Calculated properties

At the r2SCAN+rVV10 level, the reaction O-SiHMe2* + O3 → O-SiMe2(OOOH)* (oxidant's insertion; following O-H* + SiH2Me2 → O-SiHMe2* + H2; the grafted Si is bonded to one O of the surface) on SiO2(101) surface (α-cristobalite) bearing 4.9 OH/nm² as single silanols (1.63 nm² surface cell) shows a ΔZPE‡ (transition state minus adsorbed state) of -0.06 eV, a ΔE_ZPE of the TS with respect to the separated reactants of -0.03 eV, a change in the pre-reaction adsorption energy on including ZPE of 0.03 eV and a zero-point vibrational contribution to the energy of reaction, with the separated reactants as the zero of energy and the product as the final state of 0.18 eV.

At the r2SCAN+rVV10 level, the etch step (*Si)2(*SiH)Si(NH2) + HCl(g) → (*Si)2(*SiH)SiCl + NH3(g) (HCl replacing NH2) on silicon (100)-(2×1) surface whose dimers each carry one NH2 and one H, with NH2 always on the same side of the row (1.18 nm² surface cell) (remark: a proton is already shared or passed in the adsorbed state; the saddle covers only a later part of the step) shows a ΔZPE‡ (relative to the adsorbed state) of -0.03 eV.

According to r2SCAN+rVV10, the etch step Cl2(g) → Cl (on a further H) + Cl (on the site's own Ge and its neighbour Ge), with the surface's Ge-Ge (the named bond) and Ge-Ge and Ge-H parted, which frees HCl (the first reaction of Cl2 near the Ge-Ge back bond of (*Ge)(*GeH)GeCl2; once the site has reacted with 1 HCl) on Ge(110):H with one H per top Ge (1.36 nm² surface cell) has a zero-point energy correction to the activation barrier, relative to the adsorbed state of -0.01 eV, a ZPVE correction to the saddle-point energy relative to isolated reactants of 0.00 eV, a ZPE contribution to the adsorption energy of the unreacted adsorbed state of 0.02 eV and a difference in zero-point vibrational energy between the product and the separated reactants of 0.02 eV.

At the r2SCAN+rVV10 level, the etch step (*Ge)2(*GeH)Si(OH) + HF(g) → (*Ge)(*GeH)SiF(OH) + *GeH (HF breaking the Si-Ge back bond) on (OH + H)/Si0.5Ge0.5(100) (one Si–OH and one Ge–H per dimer, alternate sides of the row) (site: Si, initial bonds: O 1.66 Å, Ge 2.38 Å, Ge 2.39 Å, Ge 2.46 Å, bond broken: 2.38 Å, cell area: 1.22 nm²) (remark: one random arrangement of the alloy) shows a ΔZPE‡ (relative to the adsorbed state) of -0.16 eV, a ΔE_ZPE of the transition state vs. separated reactants of -0.06 eV, a ZPE(adsorbed reactant state) − ZPE(separated reactants) of 0.1 eV and a zero-point energy difference, product minus isolated reactants of 0.02 eV.

At the r2SCAN+rVV10 level, the reaction N-H* + Al2Me6 → N-Al2Me5* + CH4 (first ligand exchange) on β-Si3N4(0001) surface with 6.0 NH2/nm² and 6.0 NH/nm² (1.50 nm² supercell) shows a zero-point correction to the barrier height measured from the adsorbed reactants of -0.13 eV, a change in zero-point energy from the separated reactants to the transition state of -0.13 eV and a ZPE(separated products) − ZPE(separated reactants) of -0.07 eV.

According to r2SCAN+rVV10, the reaction NH3(g) → NH2* + H* (dissociative adsorption; NH2 goes to the Sc atom and H to the N atom) at two bonded surface atoms (bare Sc and bare N) on clean GaN(10-10) surface (1.32 nm² surface cell) has a ΔZPE‡ (transition state minus adsorbed state) of -0.16 eV, a ΔE_ZPE of the TS with respect to the separated reactants of -0.06 eV, a change in the pre-reaction adsorption energy on including ZPE of 0.10 eV and a zero-point vibrational contribution to the energy of reaction, with the separated reactants as the zero of energy and the product as the final state of 0.02 eV.

At the r2SCAN+rVV10 level, the ligand transfer F* + SiFCl3 → Cl* + SiF2Cl2, which hands Cl to a top Hf atom (originally bonded to 5 F and 3 O) on fluorinated monoclinic HfO2(-111) surface at a F coverage of 18.3 nm⁻² (1.31 nm² surface cell) (remark: the starting site has a lower form; the surface is metastable, as it has a lower form) shows a zero-point energy correction to the activation barrier, relative to the adsorbed state of 0.01 eV, a ZPVE correction to the saddle-point energy relative to isolated reactants of 0.02 eV and a ZPE contribution to the adsorption energy of the unreacted adsorbed state of 0.02 eV.

At the r2SCAN+rVV10 level, the etch step *NiBr + *Br → NiBr2(g) (the Ni is an adatom, and takes Br from the terrace) on Ni(111) bearing 4.8 terrace Br per nm² (0.83 nm² surface cell) (remark: another form of the site takes a further ligand with no barrier) shows a ΔE_ZPE for the activation barrier of -0.01 eV.

According to r2SCAN+rVV10, the reaction O-Zr(NMe2)3* + H2O → O-Zr(NMe2)2(OH)* + HNMe2 (co-reactant's ligand exchange; following O-H* + Zr(NMe2)4 → O-Zr(NMe2)3* + HNMe2; the grafted Zr is bonded to one O and two OH of the surface) on La2O3 (0001) (hexagonal, hydroxylated, 10.0 OH/nm²) (1.20 nm² surface cell) (remark: the saddle covers only a later part of the step) has a ZPE(TS) − ZPE(initial state of the path) of -0.02 eV and a ΔE_ZPE of the TS with respect to the separated reactants of 0.16 eV.

At the r2SCAN+rVV10 level, the reaction Ga(C2H5)3(g) → Ga(C2H5)2* + C2H5* (dissociative adsorption) at two atoms of one trimer (bare As and bare As) on clean InAs(111)B(2×2) slab (1.92 nm² surface cell) shows a ΔZPE‡ (transition state minus adsorbed state) of 0.01 eV, a ΔE_ZPE of the TS with respect to the separated reactants of 0.01 eV and a change in the pre-reaction adsorption energy on including ZPE of 0.00 eV.

According to r2SCAN+rVV10, the etch step CF3I(g) → CF3 (on 1 Al and 1 O) + I (on 2 Al) (CF3I breaking its C-I bond) on bare (1-102)-oriented α-Al2O3 surface (1.22 nm² surface cell) has a ΔZPE‡ (relative to the adsorbed state) of -0.05 eV, a ΔE_ZPE of the transition state vs. separated reactants of -0.03 eV, a ZPE(adsorbed reactant state) − ZPE(separated reactants) of 0.02 eV and a zero-point energy difference, product minus isolated reactants of 0.03 eV.

According to r2SCAN+rVV10, the ligand transfer O* + SOF2 → O-SOF* + F*, which hands F to a top Mg atom (originally bonded to 5 O) on pristine MgO(100) surface (1.41 nm² surface cell) (remark: other bonds change too; the saddle may be that of another motion) has a zero-point energy correction to the activation barrier, relative to the adsorbed state of 0.01 eV and a ZPVE correction to the saddle-point energy relative to isolated reactants of 0.04 eV.

According to r2SCAN+rVV10, the reaction O-HfCl3* + H2O → O-HfCl2(OH)* + HCl (co-reactant's ligand exchange; following O-H* + HfCl4 → O-HfCl3* + HCl; the grafted Hf is bonded to one O and one OH of the surface) on OH-covered a-InGaZnO4 with 6.9 OH nm⁻² (1.16 nm² surface cell) (remark: one patch of a glass that a learned potential made; other bonds change too; the reference surface relaxed to a lower form; the saddle may be that of another motion) has a ΔZPE‡ (transition state minus adsorbed state) of -0.12 eV and a ΔE_ZPE of the TS with respect to the separated reactants of 0.00 eV.

At the r2SCAN+rVV10 level, the ligand transfer O* + SiF4 → O-SiF3* + F*, which hands F to a top In atom (originally bonded to 5 O) on clean (111) surface of bixbyite In2O3 (1.78 nm² surface cell) (remark: the saddle covers only a later part of the step) shows a zero-point energy correction to the activation barrier, relative to the adsorbed state of -0.02 eV and a ZPVE correction to the saddle-point energy relative to isolated reactants of 0.01 eV.

According to r2SCAN+rVV10, the reaction O-Sn(tBu)(NMe2)2* + H2O → O-Sn(tBu)(NMe2)(OH)* + HNMe2 (co-reactant's ligand exchange; following O-H* + Sn(tBu)(NMe2)3 → O-Sn(tBu)(NMe2)2* + HNMe2; the grafted Sn is bonded to one O and one OH of the surface) on hydroxylated β-Ga2O3(010), with 5.8 terminal OH and 5.8 bridging OH per nm² (1.37 nm² cell) has a ΔZPE‡ (transition state minus adsorbed state) of -0.21 eV, a ΔE_ZPE of the TS with respect to the separated reactants of -0.09 eV, a change in the pre-reaction adsorption energy on including ZPE of 0.12 eV and a change in zero-point energy from the separated reactants to the separated products of 0.01 eV.

At the r2SCAN+rVV10 level, the etch step CH2F2(g) → CH2F (on 1 Sb) + F (on 1 Ga) (CH2F2 breaking its C-F bond) on bare GaSb(110) (1.58 nm² cell) shows a ΔZPE‡ (relative to the adsorbed state) of -0.06 eV, a ΔE_ZPE of the transition state vs. separated reactants of -0.04 eV, a ZPE(adsorbed reactant state) − ZPE(separated reactants) of 0.02 eV and a zero-point energy difference, product minus isolated reactants of -0.05 eV.

According to r2SCAN+rVV10, the reaction WCl4* → WCl3* + Cl* (further dissociation; following WCl5 → WCl4* + Cl*; the grafted W is bonded to three Pt of the surface) on Pt(111) surface, no adsorbates or surface termination groups (1.07 nm² surface cell) (remark: its electronic state is in doubt) has a zero-point vibrational energy correction to the barrier height of -0.01 eV and a zero-point energy correction to the reaction energy of 0.00 eV.

At the r2SCAN+rVV10 level, the etch step *Zr + *OH + HF(g) + NH3(g) → *Zr-F + H2O(g) + NH3(g) (HF turning OH into H2O, with NH3 as the proton's relay) on monoclinic-phase ZrO2(001) hydroxylated to 7.5 bridging OH per nm² (1.07 nm² surface cell) (remark: the saddle covers only a later part of the step) shows a zero-point correction to the activation barrier (from the start of the path) of -0.11 eV and a ΔE_ZPE of the transition state vs. separated reactants of 0.13 eV.

According to r2SCAN+rVV10, the etch step *GaF2 + HF(g) → *GaF2-F + H (on 1 As), where F is shared with Ga (HF splitting its H-F bond; once the site has reacted with 2 HF) on clean GaAs(110) (1.35 nm² surface cell) (remark: the molecule first splits at other atoms) has a zero-point correction to the activation barrier (from an intermediate) of -0.01 eV and a ΔE_ZPE of the transition state vs. separated reactants of -0.09 eV.

At the r2SCAN+rVV10 level, the reaction InCH3(g) + H* → InH(CH3)* (insertion in a surface bond) at a surface N atom on GaN(000-1):H (0.75 ML H coverage, 1.05 nm² surface cell) shows a ΔZPE‡ (transition state minus adsorbed state) of -0.16 eV, a ΔE_ZPE of the TS with respect to the separated reactants of -0.12 eV, a change in the pre-reaction adsorption energy on including ZPE of 0.05 eV and a zero-point vibrational contribution to the energy of reaction, with the separated reactants as the zero of energy and the product as the final state of -0.06 eV.

According to r2SCAN+rVV10, the reaction AsH3(g) + CH3* → AsH2* + CH4(g) (exchange with a surface group; the molecule's H atom bonds to the surface group's C atom, and the rest of the molecule stays on the surface) at a surface Al atom on otherwise uncovered (110) surface of AlAs (with an H-terminated As neighbour, 1.36 nm² supercell) has a ΔZPE‡ (transition state minus adsorbed state) of -0.06 eV.

At the r2SCAN+rVV10 level, the reaction TiCl4 → TiCl3* + Cl* (dissociative adsorption) on monolayer MoS2, with one top S in 16 missing (1.40 nm² cell) (remark: the saddle may be that of another motion) shows a ΔZPE‡ (transition state minus adsorbed state) of 0.00 eV and a ΔE_ZPE of the TS with respect to the separated reactants of 0.02 eV.

According to r2SCAN+rVV10, the reaction N-H* + Ta(NMe2)5 → N-Ta(NMe2)4* + HNMe2 (first ligand exchange) on TiN(111) terminated by a full NH layer at the next N lattice sites (0.93 nm² surface cell) (remark: crowded by its periodic images) has a ΔZPE‡ (transition state minus adsorbed state) of 0.03 eV and a ΔE_ZPE of the TS with respect to the separated reactants of 0.02 eV.

At the r2SCAN+rVV10 level, the reaction N2H4 → NHNH2* + H* (dissociative adsorption) on bare rutile TiO2(110) (1.15 nm² cell) (remark: sensitive to the slab's thickness) shows a ΔZPE‡ (transition state minus adsorbed state) of -0.16 eV, a ΔE_ZPE of the TS with respect to the separated reactants of -0.04 eV, a change in the pre-reaction adsorption energy on including ZPE of 0.12 eV and a zero-point vibrational contribution to the energy of reaction, with the separated reactants as the zero of energy and the product as the final state of 0.04 eV.

According to r2SCAN+rVV10, the etch step *AlBr + HBr(g) → *AlBr-Br + H (on 1 N), where Br is shared with Al (HBr splitting its H-Br bond; once the site has reacted with 1 HBr) on clean AlN(10-10) (0.93 nm² surface cell) (remark: the molecule first splits at other atoms) has a zero-point correction to the activation barrier (from an intermediate) of -0.01 eV and a ΔE_ZPE of the transition state vs. separated reactants of 0.02 eV.

According to r2SCAN+rVV10, the reaction SbH3(g) → SbH2* + H* (dissociative adsorption; SbH2 goes to the Ga atom and H to the P atom) at two bonded surface atoms (bare Ga and bare P) on clean GaP(110) surface (1.25 nm² supercell) has a zero-point correction to the barrier height measured from the adsorbed reactants of -0.09 eV, a change in zero-point energy from the separated reactants to the transition state of -0.03 eV, a vibrational zero-point contribution to the adsorption energy ΔE_ads in the pre-reaction complex of 0.06 eV and a zero-point correction to the overall reaction energy from separated reactants to product of 0.07 eV.

According to r2SCAN+rVV10, the reaction SiH3* → SiH2* + H* (decomposition of an adsorbed fragment; the group's H moves to a surface Si atom that is bonded to its site) at the two atoms of one dimer (Si-SiH3 and bare Si) on otherwise H-terminated 3C-SiC(001)-(2×1) surface (1.52 nm² surface cell) has a zero-point vibrational energy correction to the barrier height of -0.11 eV and a zero-point energy correction to the reaction energy of -0.03 eV.

At the r2SCAN+rVV10 level, the etch step *TaF2 + *F → TaF3(g) (the Ta is an adatom, and takes F from the terrace) on Ta(110) bearing 7.3 terrace F per nm² (1.23 nm² surface cell) shows a ΔE_ZPE for the activation barrier of -0.03 eV.

According to r2SCAN+rVV10, the ligand transfer F* + Al(CH3)3 → CH3* + AlF(CH3)2, which hands CH3 to a top Hf atom (originally bonded to 6 F; already with 1 CH3 in place of as many F) on HfF4 (100) surface (1.52 nm² surface cell) (remark: the saddle may be that of another motion) has a zero-point energy correction to the activation barrier, relative to the adsorbed state of -0.05 eV and a ZPVE correction to the saddle-point energy relative to isolated reactants of 0.00 eV.

According to r2SCAN+rVV10, the reaction In(CH3)2* → InCH3* + CH3* (decomposition of an adsorbed fragment; the group's CH3 moves to a surface In atom that is bonded to its site, and its In atom bonds to a surface In atom that is bonded to its site) at two bonded surface atoms (In-CH3 and P-In(CH3)2) on otherwise uncovered (110) surface of InP (1.47 nm² surface cell) (remark: the surface rearranged as it relaxed) has a ZPE(TS) − ZPE(initial state of the path) of -0.03 eV and a zero-point energy correction to the reaction energy of 0.01 eV.

According to r2SCAN+rVV10, the reaction MeOH → OMe* + H* (dissociative adsorption) on pristine RuO2(110) surface (1.18 nm² surface cell) (remark: r2SCAN+rVV10's magnetism here may be an artefact) has a ΔZPE‡ (transition state minus adsorbed state) of -0.14 eV, a ΔE_ZPE of the TS with respect to the separated reactants of -0.04 eV, a change in the pre-reaction adsorption energy on including ZPE of 0.09 eV and a zero-point vibrational contribution to the energy of reaction, with the separated reactants as the zero of energy and the product as the final state of 0.06 eV.